First-principles data

Crystal & Case & Method & Remark & Result \\
\hline
β-ZrF4(100) surface & ligand transfer F* + CCl4 → Cl* + CFCl3, which hands Cl to a top Zr atom (originally bonded to 6 F), simulation cell with a 1.54 nm² cross-section parallel to the surface & transition-state theory on HSE06-D3(BJ)//r2SCAN+rVV10 & r2SCAN+rVV10 missed its lab check on barriers & log10 of the rate per vacant site in s⁻¹ for barrier crossing from the gas phase, 1 Torr and 150 °C -1.6; log10 of the rate per vacant site in s⁻¹ for barrier crossing from the gas phase, 1 Torr and 250 °C -1.0; log10 of the rate per vacant site in s⁻¹ for barrier crossing from the gas phase, 1 Torr and 350 °C -0.6; log10 of the kinetic constant in s⁻¹ for the adsorbed molecule passing over the barrier at 150 °C 4.8; log10 of the kinetic constant in s⁻¹ for the adsorbed molecule passing over the barrier at 250 °C 6.3; log10 of the kinetic constant in s⁻¹ for the adsorbed molecule passing over the barrier at 350 °C 7.3 \\
reaction Rh(EtCp)(CO)2* + O* → Rh(EtCp)(CO)* + CO2* on Rh(111) & - & harmonic transition-state theory on rev-vdW-DF2 & this method missed its lab check on barriers & log10 of the site-normalized forward rate constant in s⁻¹ at unit coverages, 200 °C -0.9; log10 of the site-normalized forward rate constant in s⁻¹ at unit coverages, 300 °C 1.5; log10 of the site-normalized forward rate constant in s⁻¹ at unit coverages, 400 °C 3.2; log10(k_rev/s⁻¹) at 300 °C, per site at unit coverages 2.7 \\
Si(100)-(2×1), with one H on each dimer atom, after replacing 0.8 H per nm² by I & 1.18 nm² cell & HSE06//r2SCAN+rVV10 & r2SCAN+rVV10 missed its lab check on level shifts & change in the vacuum level from the unmodified surface, with potentials aligned deep in the slab 0.21 eV \\
Si(110) slab with the remaining surface sites capped by H atoms & reaction CH3* + H* → CH4(g) (recombinative desorption) at two top atoms that surface each other across a trough (Si-CH3 and Ge-H), calculated in a cell of 1.25 square nanometers & r2SCAN+rVV10 & - & TS bond length of the new C-H bond 1.29 Å; TS bond length of the scissile Si-C bond 2.28 Å; TS bond length of the scissile Ge-H bond 1.97 Å; lower bound for the imaginary frequency ν‡ at the saddle point 846 cm-1 \\